* insertion channel of the gas-phase GeH2 + AlH(CH3)2 reaction leading to Al(GeH3)(CH3)2: ωB97X-D3(BJ) ΔS of reaction at 1 bar and 298 K -142.8 J/(mol K), zero-point energy correction to the reaction enthalpy 15.1 kJ mol⁻¹
* gas-phase addition reaction of OsO4 with HF giving OsO3(OH)F: ωB97X-D3(BJ) ΔS of reaction at 1 bar and 298 K -124.7 J/(mol K), zero-point energy correction to the reaction enthalpy 12.4 kJ mol⁻¹
* gas-phase proton-transfer reaction ZrCl4 + PH3 → Zr(PH2)Cl3 + HCl: ωB97X-D3(BJ) ΔS of reaction at 1 bar and 298 K 21.9 J/(mol K), zero-point energy correction to the reaction enthalpy -6.2 kJ mol⁻¹
* gas-phase reaction Si(OCH3)3(CH2CH2CH3) + cyclo[NHSiH2NHSiH2] → Si(OCH3)2(CH2CH2CH3)(NHSiH2NHSiH2OCH3), second reactant: a molecular model of a silazane ring of two Si; surface modeled: silicon nitride: ωB97X-D3(BJ) (remark: a structure keeps a stray imaginary mode) ΔS of reaction at 1 bar and 298 K -168.6 J/(mol K), zero-point energy correction to the reaction enthalpy 6.3 kJ mol⁻¹
* the gas-phase ligand exchange Ru(MeCp)2 + AlCl3 → Ru(MeCp)Cl + Al(MeCp)Cl2: ωB97X-D3(BJ) ΔS of reaction at 1 bar and 298 K 46.9 J/(mol K), zero-point energy correction to the reaction enthalpy -2.6 kJ mol⁻¹
* vapor-phase ligand metathesis of InH2F with BH3 giving InH3 and BH2F: ωB97X-D3(BJ) ΔS of reaction at 1 bar and 298 K -1.7 J/(mol K), zero-point energy correction to the reaction enthalpy -0.9 kJ mol⁻¹
* vapor-phase ligand metathesis of WOCl4 with GeH4 giving WH(O)Cl3 and GeH3Cl: ωB97X-D3(BJ) ΔS of reaction at 1 bar and 298 K 32.7 J/(mol K), zero-point energy correction to the reaction enthalpy 4.1 kJ mol⁻¹
* vapor-phase ligand metathesis of ZnCl2 with SiH(CH3)3 giving ZnHCl and SiCl(CH3)3: ωB97X-D3(BJ) ΔS of reaction at 1 bar and 298 K 1.3 J/(mol K), zero-point energy correction to the reaction enthalpy -3.5 kJ mol⁻¹